compound	space group	method	remark	highest Γ-point phonon frequency [cm⁻¹]
La$_{3}$MnS$_{6}$ (lanthanum manganese sulfide)	Cmc2$_{1}$	r²SCAN+rVV10	without LO-TO splitting	335
TlFeBr$_{4}$ (thallium iron bromide)	Pnna	r²SCAN+U+rVV10	without LO-TO splitting	300
copper(II) hydrogen selenite	P2$_{1}$/c	r2SCAN	without LO-TO splitting	3098
In4Se3S	P63mc	r²SCAN+rVV10	without LO-TO splitting	270
TaClF8	Pcca	r²SCAN+rVV10	has imaginary modes; without LO-TO splitting	780
BaAl2O4	Ama2	r2SCAN	without LO-TO splitting	946
AgGaTeS	Cc	r²SCAN+rVV10	without LO-TO splitting	335
SRO	C2/c	r2SCAN	has imaginary modes; without LO-TO splitting	679